crystal	system	method	result
first transition state in aqueous cleavage of the Si-N bond of Si(NH2)2(OH)-N(SiH3)2 (cluster model of silicon nitride) by HF with HCl	3 further explicit waters, etchant at 1 mol/L, its parts already together, associative path; at this point: Si-F forms and H transfer	B3LYP-D4/C-PCM	Si–N(leaving group) distance 1.715 Å; imaginary frequency magnitude 219 cm^-1; bond-forming Si–F distance 2.343 Å; angle between the incoming and leaving groups at the reaction center 86 °
the third transition state in the aqueous cleavage of the Si-N bond of Si(OH)-NH at a corner of the cage Si4(NH)6, whose other corners bear H (a cluster model of silicon nitride) by H3PO4	3 further explicit waters, etchant at 1 mol/L, associative path; at this point: Si-N breaks	B3LYP-D4/C-PCM	Si–N(leaving group) distance 2.438 Å; imaginary frequency magnitude 109 cm^-1
TS3 of the aqueous SiF3-N(SiH3)2 + HF reaction (Si–N cleavage, cluster model of SiN_x)	1 further explicit water, etchant at 1 mol/L, associative path; at this point: Si-O forms	B3LYP-D4/C-PCM	Si–N(leaving group) distance 1.958 Å; imaginary frequency magnitude 87 cm^-1; bond-forming Si–O distance 2.922 Å; angle between the incoming and leaving groups at the reaction center 69 °
first intermediate along the reaction coordinate for breaking the Si-N bond of Si(OH)3-NHSiH3 (a cluster representing silicon nitride) with OH⁻ in aqueous medium	2 further explicit waters, etchant at 1 mol/L, associative path; at this point: adduct	B3LYP-D4/C-PCM	Si–N(leaving group) distance 1.745 Å
the third intermediate in the aqueous cleavage of the Si-N bond of SiF3-NHCH3 (a cluster model of SiCN) by water	3 further explicit waters, in pure water, associative path; at this point: adduct	B3LYP-D4/C-PCM	Si–N(leaving group) distance 1.954 Å; new-bond length d(Si–O) 1.638 Å; entering group–reaction centre–leaving group bond angle 88 °
the fifth transition state in the aqueous cleavage of the Si-N bond of Si(NH2)F2-NHSiH3 (a cluster model of silicon nitride) by water (helped by NH3)	3 further explicit waters, etchant at 1 mol/L, associative path; at this point: H transfer	B3LYP-D4/C-PCM	Si–N(leaving group) distance 1.882 Å; imaginary frequency magnitude 1040 cm^-1
fifth transition state in the aqueous cleavage of the Si-N bond of Si(NH2)F2-N(SiH3)2 (a cluster model of silicon nitride) by H3PO4 with H3O⁺	3 further explicit waters, etchant at 1 mol/L, its parts already together, associative path; at this point: Si-N breaks	B3LYP-D4/C-PCM	Si–N(leaving group) distance 3.203 Å; imaginary frequency magnitude 41 cm^-1
the third transition state in the aqueous cleavage of the Si-N bond of Si(NH2)2(OH)-NHSiH3 (a cluster model of silicon nitride) by HF	6 further explicit waters, etchant at 1 mol/L, associative path; at this point: H transfer	B3LYP-D4/C-PCM	Si–N(leaving group) distance 1.732 Å; imaginary frequency magnitude 516 cm^-1
intermediate, Si-N cleavage in Si(NH2)3-NH2 by H3PO4 (aq), SiN_x cluster model	1 further explicit water, etchant at 1 mol/L, associative path; at this point: adduct	B3LYP-D4/C-PCM	Si–N(leaving group) distance 1.973 Å; new-bond length d(Si–O) 1.682 Å; entering group–reaction centre–leaving group bond angle 87 °
first intermediate along the reaction coordinate for breaking the Si-N bond of Si(NH2)3-NH2 (a cluster representing silicon nitride) with OH⁻ in aqueous medium	1 further explicit water, etchant at 1 mol/L, associative path; at this point: adduct	B3LYP-D4/C-PCM	Si–N(leaving group) distance 1.771 Å; new-bond length d(Si–O) 1.829 Å; entering group–reaction centre–leaving group bond angle 90 °
initial intermediate of water attack, assisted by H3PO4, on the Si-N bond in SiF3-NHCH3, a cluster model for SiCN, in aqueous solution	3 further explicit waters, etchant at 1 mol/L, associative path; at this point: adduct	B3LYP-D4/C-PCM	Si–N(leaving group) distance 1.697 Å; new-bond length d(Si–O) 1.721 Å; entering group–reaction centre–leaving group bond angle 123 °
third transition structure along the Si–N scission pathway for the aqueous reaction of HF2⁻ with silicon nitride modeled as a Si(OH)3-NHSiH3 cluster	2 further explicit waters, etchant at 1 mol/L, associative path; at this point: Si-N breaks	B3LYP-D4/C-PCM	Si–N(leaving group) distance 2.448 Å; imaginary frequency magnitude 112 cm^-1
the first intermediate in the aqueous cleavage of the Si-N bond of Si(NH2)3-NH2 (a cluster model of silicon nitride) by H3PO4	4 further explicit waters, etchant at 1 mol/L, associative path; at this point: adduct	B3LYP-D4/C-PCM	Si–N(leaving group) distance 1.711 Å; new-bond length d(Si–O) 1.864 Å; entering group–reaction centre–leaving group bond angle 90 °
second intermediate in the aqueous cleavage of the Si-N bond of Si(CH3)2(NH2)-NHSiH3 (a cluster model of SiCN) by HF2⁻ with NH4⁺	3 further explicit waters, etchant at 1 mol/L, its parts already together, associative path; at this point: adduct	B3LYP-D4/C-PCM	Si–N(leaving group) distance 1.869 Å; new-bond length d(Si–F) 1.736 Å; entering group–reaction centre–leaving group bond angle 88 °
the third intermediate in the aqueous cleavage of the Si-N bond of SiF3-N(CH3)2 (a cluster model of SiCN) by water (helped by H3PO4)	3 further explicit waters, etchant at 1 mol/L, associative path; at this point: adduct	B3LYP-D4/C-PCM	Si–N(leaving group) distance 1.943 Å; new-bond length d(Si–O) 1.660 Å; entering group–reaction centre–leaving group bond angle 89 °
INT2 structure on the aqueous-phase pathway for Si–N scission of Si(CH3)2(NH2)-NHSiH3 (a molecular model of SiCN) by the H2PO4⁻ anion	3 further explicit waters, etchant at 1 mol/L, associative path; at this point: adduct	B3LYP-D4/C-PCM	Si–N(leaving group) distance 2.102 Å; new-bond length d(Si–O) 1.670 Å; entering group–reaction centre–leaving group bond angle 84 °